1. AgW$_7$ [Cmmm, orthorhombic]: PET-MAD-S 1.6 (machine-learned potential) (remark: doubtful: the cell is unstable against strain in DFT) Voigt–Reuss–Hill shear modulus 74.64 GPa, E$_{VRH}$ 201.1 GPa, Hill-averaged Poisson ratio 0.347, longitudinal wave velocity of the polycrystalline aggregate 4.208 km/s, polycrystalline transverse sound velocity 2.036 km/s, θ$_D$ from elastic constants 269.9 K
2. alpha-Ta2C [P-3m1], Ga substituting for Ta, 8.33% Ga: r2SCAN-L density of states N(E) averaged over approximately E$_F$ ± 0.4 eV 0.342 states/eV per atom
3. V$_2$NbTaO$_6$ [R3, rhombohedral], vanadium-site molybdenum (site 1 of 2), substituted fraction x = 1/8: optPBE-vdW density of states N(E) averaged over approximately E$_F$ ± 0.4 eV 0.487 states/eV per atom, degree of spin polarisation around E$_F$ 17.80 %, total spin moment per cell 13.98 μ_B, max. atomic spin moment m$_s$ 2.112 μ_B
4. SnRuCa, (100)-oriented slab, ≈9-Å-thick layer with the outermost Ca substituted by Sr, indices in the ordered crystal's lattice basis: HISS calculated energy band gap 0.00 eV
5. Pd3Te2, (010) film, about 11 Å thick: r2SCAN meta-GGA density of states N(E) averaged over approximately E$_F$ ± 0.2 eV 0.591 states/eV per atom
6. Pd2Sn4Sb [R-3m], neutral Sn vacancy (4-fold site), 28-atom cell: HSE06 hybrid DFT density of states N(E) averaged over approximately E$_F$ ± 0.4 eV 0.392 states/eV per atom
7. Mo$_8$Ti(010) surface [C2/m, monoclinic], 8.8 Å thick: r2SCAN+SOC work function φ 4.53 eV
8. AlCu$_2$Co(010) surface [C2/m, monoclinic], 6.7 Å thick: DFT (PBEsol) total magnetic moment per atom 0.19 Bohr magnetons per atom
9. InAgSe$_2$ [P2$_1$, monoclinic]: MACE-MPA-0 (machine-learned potential) B$_0$ 36 GPa; vs observed: InAgSe2 (chalcopyrite, I-42d): bulk modulus 42 GPa
10. SnAu$_4$Mg$_3$ [Im-3m, cubic]: HSE06 hybrid DFT density of states N(E) averaged over approximately E$_F$ ± 0.4 eV 0.238 states/eV per atom
11. MnMg$_2$I$_3$Br$_3$ [P1, triclinic]: r2SCAN+SOC total magnetic moment per atom 0.56 Bohr magnetons per atom
12. Cr$_2$Mg$_2$O$_7$ [C2/m, monoclinic]: r2SCAN meta-GGA volume 11.7 A^3/atom
13. Cu$_4$CaP$_2$(001) surface [P4$_2$/mnm, tetragonal], 3.7 Å thick: r2SCAN meta-GGA surface formation energy 1.06 J/m2
14. MgScCu2 [Fm-3m], (110) surface, 6.7 Å film: r2SCAN+D3(BJ) work function φ 3.68 eV
15. SnSi$_4$CGe$_4$ [I-4m2, tetragonal], neutral silicon-on-carbon antisite defect, calculated in a cell of 50 atoms: DFT (PBEsol) average outward displacement of the defect's nearest neighbors 0.359 Å, max. displacement of host atoms 0.365 Å
16. VHf$_3$S$_4$Se$_4$ [Pm, monoclinic]: PBEsol+SOC density of states N(E) averaged over approximately E$_F$ ± 0.4 eV 0.341 states/eV per atom, max. atomic spin moment m$_s$ 1.179 μ_B, magnitude of the largest atomic orbital magnetic moment 0.024 μ_B
17. Ni$_2$Rh$_3$ [I4/mmm, tetragonal]: BEEF-vdW density of states N(E) averaged over approximately E$_F$ ± 0.4 eV 1.732 states/eV per atom
18. InZn$_3$Ca$_2$ [Cm, monoclinic]: HSEsol density of states N(E) averaged over approximately E$_F$ ± 0.2 eV 0.380 states/eV per atom
19. HfMnIrRh [F-43m], (110) surface, 4.4 Å film: HISS (remark: doubtful) work function φ 4.20 eV
20. Rh3NiAl4 [P4/mmm], Ir substituting for Rh (14-fold site), 1 in 12: HSE06 hybrid DFT substitutional energy 0.36 eV
21. BiFr$_2$F$_6$ [P-3m1, trigonal]: DFT (PBEsol) (remark: doubtful: the average over energy may be far from the value at the Fermi level itself, and can even change the other way) density of states N(E) averaged over approximately E$_F$ ± 0.2 eV 0.578 states/eV per atom
22. β-WO$_3$ [Pbcn, orthorhombic], tungsten-site magnesium, substituted fraction x = 1/8: DFT (PBEsol) (remark: doubtful: the moment doesn't fit the electron count, so bands are partly filled on this k-mesh) total spin moment per cell 3.26 μ_B, max. atomic spin moment m$_s$ 0.900 μ_B
23. Ni$_2$Pt$_3$Pd$_3$Co$_4$ [P1, triclinic]: SevenNet-l3i5 (machine-learned potential) E$_{form}$ 0.01 eV/atom
24. Zr2SSeTe2 [Pm, no. 6], two-dimensional structure, 1L: HISS+SOC calculated lowest direct bandgap 0.372 eV
25. Ru$_4$VZr$_5$(110) surface [P4/mmm, tetragonal], 6.8 Å thick: r2SCAN meta-GGA (remark: doubtful) work function φ 4.28 eV
26. CsCl-type AlRh, rhodium-site platinum, substituted fraction x = 1/16: DFT-LDA density of states N(E) averaged over approximately E$_F$ ± 0.4 eV 0.396 states/eV per atom
27. HfPbO$_3$ [Ima2, orthorhombic], neutral lead-site vacancy, supercell size: 30 atoms, reference: pure elements: mBEEF (remark: doubtful: it includes the strain energy of another functional's geometry) E$_{form}$ 3.61 eV
28. zinc-blende GaN [F-43m, cubic], nitrogen-site bromine, substituted fraction x = 1/16: DFT-LDA (remark: doubtful: it includes the strain energy of another functional's geometry) substitutional energy 5.29 eV
29. Ru$_6$YAs$_4$ [P-6m2, hexagonal], neutral ruthenium-site vacancy (12-fold site), calculated in a cell of 33 atoms: r2SCAN meta-GGA density of states N(E) averaged over approximately E$_F$ ± 0.4 eV 0.548 states/eV per atom
30. ScTe [P6$_3$/mmc, hexagonal]: PBEsol+SOC density of states N(E) averaged over approximately E$_F$ ± 0.4 eV 0.616 states/eV per atom
31. Pd3PtNi6 [Pm]: HISS calculated energy band gap 0.00 eV
32. Ni$_3$TlO$_6$(010) surface [C2/m, monoclinic], 16.9 Å thick: HSE06 hybrid DFT calculated energy band gap 1.29 eV